formula & space group & system & functional & result \\
\hline
zinc indium gallium oxide ZnInGaO$_4$ & R3m, #160 & point defect $\mathrm{Sn_{Ga}}$, modeled as ordered, charge state q = +1 & DFT (r2SCAN) & on-site force constant of Sn (softest direction) 30.1 eV/Å²; on-site force constant of Sn (intermediate direction) 30.1 eV/Å²; on-site force constant of Sn (stiffest direction) 31.3 eV/Å² \\
monoclinic HfO2 & P21/c & Sn on Hf's site, charge -2 & hybrid DFT (HSE06) & on-site force constant of Sn (softest direction) 10.8 eV/Å²; on-site force constant of Sn (intermediate direction) 13.3 eV/Å²; on-site force constant of Sn (stiffest direction) 15.1 eV/Å² \\
zinc blende BN & - & point defect $\mathrm{Sn_{B}}$, charge state +1 & DFT (r2SCAN) & on-site force constant of Sn (in any direction) 47.5 eV/Å² \\